Calculated properties

Within rev-vdW-DF2, a C5H4C2H5 adsorbate layer on the rhodium (111) surface (1.01 nm² of surface per periodic cell) (remark: not checked against measurements) is found to have an average formation energy per adsorbed species at 1.0 per square nanometre, relative to CH4 and H2 in the gas phase of 4.58 eV, an average formation energy per adsorbed species at 2.0 per square nanometre, relative to CH4 and H2 in the gas phase of 4.72 eV and an average formation energy per adsorbed species at 3.0 per square nanometre, relative to CH4 and H2 in the gas phase of 5.02 eV.

(CH3)3CN adsorbed on W(110) (1.14 nm² of surface per periodic cell) was studied in RPBE//rev-vdW-DF2 (remark: not checked against measurements; the surface itself rearranges; a forced packing, past saturation), where its Ē_f per adsorbate (θ = 4.4 nm⁻², zero of energy: CH4(g), NH3(g), H2(g)) equals 4.06 eV.

atomic Cl adlayer on Al-terminated Al3Ti(110) (1.4 nm² of surface per periodic cell) was studied in RPBE//rev-vdW-DF2 (remark: not checked against measurements; the surface itself rearranges; at best metastable in rev-vdW-DF2; may be far too high, as forms that rebuild the surface were set aside), where its adlayer formation energy per adsorbate at 8.6/nm², with gas-phase Cl2 as the reference state equals -1.86 eV.

Within optB88-vdW//rev-vdW-DF2, an adlayer of atomic B on Pt(111) (1.29 nm² cell) (remark: the surface itself rearranges; may be far too high, as forms that rebuild the surface were set aside) is found to have an average formation energy per adsorbed species at 7.0 per square nanometre, relative to BH3 and H2 in the gas phase of -1.57 eV, an average formation energy per adsorbed species at 9.3 per square nanometre, relative to BH3 and H2 in the gas phase of -1.50 eV, an average formation energy per adsorbed species at 14.8 per square nanometre, relative to BH3 and H2 in the gas phase of -1.18 eV, an average formation energy per adsorbed species at 21.8 per square nanometre, relative to BH3 and H2 in the gas phase of -0.98 eV and an average formation energy per adsorbed species at 23.3 per square nanometre, relative to BH3 and H2 in the gas phase of -0.89 eV.